Simulation summary

## gaseous AuH⁻, doublet, anion of: gold monohydride
ωB97X-D3(BJ) results
Au–H distance: 1.643 angstrom